Computed values

SrScF5 in P-1 / PBEsol / ΘD (elastic) 374.8 K
tetragonal MgScSn2 in No. 123 / r2SCAN / electronic density of states near the Fermi level (within about 0.2 eV) 0.513 states/eV per atom / isotropically averaged Drude plasma energy 6.320 eV / Drude ħω_p (ab-plane component) 6.695 eV / intraband plasma frequency ωp (E ∥ c) 5.492 eV / product of resistivity and electron mean free path, averaged over directions 10.71 10⁻¹⁶ Ω m² / ρ0λ within the basal plane 9.815 10⁻¹⁶ Ω m²
orthorhombic PtSiGe in No. 31 / PET-OMat-S (machine-learned potential) / formation energy -0.39 eV/atom
monoclinic Be2HgZnS4 in No. 8 / DD-RSH-CAM / calculated minimum direct band gap 3.311 eV
tetragonal Ti4TaCo3 in No. 123, under uniaxial strain of -0.8% in the [110] direction / r²SCAN+rVV10 / V/N 13.9 Å3/atom
orthorhombic CdZnS2 in No. 31 / r²SCAN+D3(BJ) / lowest optical-branch frequency at the BZ center (negative for an imaginary mode) 46.82 1/cm / mean clamped-ion dielectric constant 5.501 / n∞ (orientational average) 2.345
hexagonal Hf6Se5S in No. 189 / LAK (remark: doubtful: it includes the strain energy of another functional's geometry) / mixing energy relative to HfSe and HfS in the P63/mmc structure 9.61 meV/atom
tetragonal VMnIn in No. 107 / PBEsol / elastic constant C13 126.9 GPa / elastic constant C33 210.8 GPa / elastic constant C44 87.21 GPa / Voigt-Reuss-Hill Poisson ratio ν_VRH 0.297 / polycrystalline longitudinal elastic wave velocity vl 5.669 km s⁻¹ / polycrystalline transverse sound velocity 3.048 km s⁻¹